DFT results

| Formula | Symmetry | System | Method | Index of refraction n at a wavelength of 589 nm accounting for electron-hole attraction | experiment |
|---|---|---|---|---|---|
| Ba2H3Br | P-3m1, #164 | +4.5% shear, axes [11-20] and [1-100] | G0W0+BSE | 2.170 | - |
| 10H-silicon carbide | P3m1, #156 | -1% uniaxial strain parallel to [0001] | HSE06+BSE | 2.635 | unstrained SiC (wurtzite, P63mc): refractive index 2.654 |
| LiHSe | Cc | - | HSE06+BSE | 2.083 | - |
| AlB3N4 | P-4m2, #115 | - | HSE06+BSE | 2.159 | - |
| Zn4AsPN6 | Cm, #8 | - | HSE06+BSE | 2.387 | - |
| CsNaLa2O4 | P-6m2 | - | HSE06+BSE | 2.087 | - |
| lutetium arsenate | I41/a, #88 | - | HSE06+BSE | 2.003 | - |
| CsPN2 | Fd-3m | - | HSE06+BSE | 2.265 | - |